Computed values

When cubic double perovskite strontium aluminum tantalate (+0.5% (110) biaxial strain) is calculated with vdW-DF3-opt2, the harmonic average of the effective mass of holes over crystal directions is 1.148 mₑ.
We ran DFT-PBEsol on HfCSi$_{2}$O$_{8}$ [P3] and found that its harmonic average of the effective mass of holes over crystal directions is 2.531 mₑ.
When CaPb4S5 [I4/m] is calculated with DFT-PBEsol, the harmonic average of the effective mass of holes over crystal directions is 0.339 mₑ and the median of the optical transition energies is 3.207 eV.
We ran DFT-PBEsol on Sn$_{2}$ZnSSe$_{2}$ [Cmc2$_{1}$] (remark: doubtful) and found that its harmonic average of the effective mass of holes over crystal directions is 0.283 mₑ.
When C10Cl4N4S4 [P21/c] is calculated with DFT (LDA) (remark: doubtful), the harmonic average of the effective mass of holes over crystal directions is 8.950 mₑ.
When NOClF4 [I4cm] (at 1 GPa) is calculated with AK13 (remark: doubtful), the harmonic average of the effective mass of holes over crystal directions is 6.199 mₑ.
When LiTaO3 [R-3c] is calculated with mBEEF (remark: doubtful), the harmonic average of the effective mass of holes over crystal directions is 0.811 mₑ.
We ran DFT (r2SCAN) on Cu$_{3}$AgTiTe$_{4}$ [I222] (-2.4% (001) biaxial strain) (remark: doubtful) and found that its harmonic average of the effective mass of holes over crystal directions is 0.805 mₑ.
We ran r2SCAN+D3(BJ) on C$_{10}$H$_{12}$As$_{2}$O$_{4}$ [P-1] (remark: doubtful) and found that its harmonic average of the effective mass of holes over crystal directions is 3.696 mₑ.
We ran rVV10 on C$_{4}$H$_{12}$Br$_{6}$O$_{4}$Ta$_{2}$ [P-1] (remark: doubtful) and found that its harmonic average of the effective mass of holes over crystal directions is 4.713 mₑ.
When Ga$_{2}$Al$_{4}$N$_{3}$P$_{3}$ [Cm] is calculated with DFT (r2SCAN), the harmonic average of the effective mass of holes over crystal directions is 0.456 mₑ.
When Cs$_{2}$AuH$_{5}$ [I4mm] (-3% (001) biaxial strain) is calculated with DFT-PBEsol, the harmonic average of the effective mass of holes over crystal directions is 1.153 mₑ, the strain energy is 2.490 meV atom⁻¹ and the direction-averaged in-plane stress σ$_{ip}$ (positive for tension) is -0.537 GPa.